Calculated properties

* C2F3Sc4, N(C) in a sheet, sublattice concentration 1/8: PBEsol DOS near EF (about ±0.4 eV) 0.298 states/eV per atom
* LaRh2B2N (I4/mmm), Cl substituting for N, 1 in 5: r2SCAN+D3(BJ)-ATM substitution energy 1.80 eV